DFT results

MgInCH (P4/mmm) was studied in DFT-PBEsol, where its density of states within about 0.2 eV of the Fermi level equals 0.117 states/eV per atom, its shear modulus (Hill average) equals 51.96 GPa, its Young's modulus (Hill average) equals 132.8 GPa, its elastic constant C11 equals 187.9 GPa, its elastic constant C12 equals 47.91 GPa and its elastic constant C13 equals 52.68 GPa.

Co4HfZrSi4 (P4/mmm) (+1.2% uniaxial strain along [110]) was studied in r2SCAN+rVV10, where its density of states within about 0.2 eV of the Fermi level equals 0.475 states/eV per atom.

Within DFT-PBE, Ge1 Si1 Ta2 (Pmmm) is found to have a density of states within about 0.2 eV of the Fermi level of 0.429 states/eV per atom and a mean Fermi velocity of 7.737 10⁵ m/s.

Within DFT-PBE, AgInB2C2 (P-3m1) (at 3 GPa) is found to have a density of states within about 0.2 eV of the Fermi level of 0.190 states/eV per atom.

fcc elemental ruthenium was studied in DFT-r2SCAN, where its density of states within about 0.2 eV of the Fermi level equals 1.048 states/eV per atom and its mean Fermi velocity equals 7.062 10⁵ m/s.

Ge1 Nb1 Si3 Ti3 (Pm) was studied in LAK, where its density of states within about 0.2 eV of the Fermi level equals 0.514 states/eV per atom.

C3 Ge4 Pb1 (P3m1) was studied in GFN1-xTB (tight binding), where its density of states within about 0.2 eV of the Fermi level equals 0.145 states/eV per atom, its shear modulus (Hill average) equals 42.35 GPa, its Young's modulus (Hill average) equals 111.6 GPa, its elastic constant C11 equals 152.2 GPa, its elastic constant C12 equals 78.70 GPa and its elastic constant C13 equals 52.91 GPa.

CsCl-type LaHg (Pm-3m) (+1.5% biaxial strain in the (001) plane) was studied in DFT-r2SCAN, where its density of states within about 0.2 eV of the Fermi level equals 1.404 states/eV per atom, its mean Fermi velocity equals 3.099 10⁵ m/s, its energy relative to the unstrained cell equals 1.679 meV/atom and its mean in-plane stress, positive in tension equals 0.700 GPa.

C15 ZrNi₂ was studied in DFT-PBEsol, where its density of states within about 0.2 eV of the Fermi level equals 1.021 states/eV per atom.

Within optB86b-vdW, Fe1 Ni1 Pd1 Pt1 (Pmmm) (uniaxial [001] strain of +2%, laterally clamped) is found to have a density of states within about 0.2 eV of the Fermi level of 0.918 states/eV per atom, a mean Fermi velocity of 2.837 10⁵ m/s, a spin polarisation near the Fermi level of -60.49 % and a largest spin moment on one atom of 3.175 μB.

Within DFT-PBEsol, Cs1 Cu1 Lu1 O3 (Imm2) is found to have a density of states within about 0.2 eV of the Fermi level of 0.219 states/eV per atom.

Hg4 S2 Se1 Te1 (Fmm2) (using the In₄TeSeS₂ cell parameters) was studied in DFT-PBE (remark: doubtful), where its density of states within about 0.2 eV of the Fermi level equals 0.252 states/eV per atom.

Cu2 Mo1 Ti1 (P4mm) was studied in DFT-PBEsol, where its density of states within about 0.2 eV of the Fermi level equals 1.052 states/eV per atom and its mean Fermi velocity equals 2.140 10⁵ m/s.

Within DFT-PBE, Co3 Fe2 Pt3 (P4̄m2) ((001) plane strained biaxially by -0.8%) is found to have a density of states within about 0.2 eV of the Fermi level of 0.809 states/eV per atom, a spin polarisation near the Fermi level of -59.08 %, a largest spin moment on one atom of 3.042 μB, an energy relative to the unstrained cell of 1.805 meV/atom and a mean in-plane stress, positive in tension of -2.279 GPa.

Al2 Ga1 In1 Se6 (P3̄m1) ((101̄0) plane strained biaxially by -1.5%) was studied in vdW-DF-cx, where its density of states within about 0.2 eV of the Fermi level equals 0.346 states/eV per atom.

La1 Ni2 Si2 (I4/mmm) was studied in DFT-PBEsol, where its density of states within about 0.2 eV of the Fermi level equals 0.802 states/eV per atom.